| Compound | Case | Theory | Remark | Zn 2p3/2 binding energy shift relative to the substrate peak [eV] |
|---|---|---|---|---|
| hydroxylated wurtzite ZnO(0001), with 5.6 bridging OH per nm² | surface Zn atom (bonded to 4 O; 1.3 Å below the adsorbate-free surface's top heavy atom) beside intact adsorbed HCOOH, coverage 0.92 per nm² | PBEsol ΔSCF on r²SCAN+rVV10 geometries | the slab has an unscreened polarization field; the slab's own field lowers the top's lines by roughly 0.2 eV against the substrate's; at best metastable, as a reacted form is lower; a bond of the surface opens | 0.63 |